rhombohedral CaMn$_{3}$Cl$_{8}$ [R-3m, rhombohedral], at 300 K; r²SCAN+U+rVV10; a-axis κ$_{ph}$ within one 100 nm crystallite: 2.5 W/(m K); b-axis lattice thermal conductivity of a single 100 nm grain: 2.5 W/(m K); intragrain lattice thermal conductivity along c for a grain size of 100 nm: 0.61 W/(m K)
rhombohedral Ga$_{2}$(SeO$_{4}$)$_{3}$ [R-3, rhombohedral], at 300 K; r2SCAN meta-GGA; median MFP of heat-carrying phonons: 12 nm; median speed of heat-carrying phonons: 2.5 km s⁻¹; median τ of heat-carrying phonons: 4.3 ps
orthorhombic Na$_{3}$POS$_{3}$ [Cmc2$_{1}$, orthorhombic]; r2SCAN meta-GGA; optical dielectric constant: 3.30; ε$_{ion}$: 4.50; refr. index: 1.82; birefringence δ: 0.164; sub-gap reflectivity R: 0.084; electronic polarizability volume: 16.8 Å³ per formula unit
monoclinic Ba$_{3}$V$_{4}$O$_{13}$ [C2/c, monoclinic], negative charge carriers (e⁻); HSE06 + SOC (remark: The electrons are so heavy that they may hop rather than move in bands, which the calculation assumes); Seebeck coefficient at 900 K and a carrier concentration of 1e+18 cm⁻³: -764 μV K⁻¹; Seebeck coefficient at 900 K and a carrier concentration of 1e+19 cm⁻³: -565 μV K⁻¹; Seebeck coefficient at 900 K and a carrier concentration of 1e+20 cm⁻³: -366 μV K⁻¹; Seebeck coefficient at 900 K and a carrier concentration of 1e+21 cm⁻³: -158 μV K⁻¹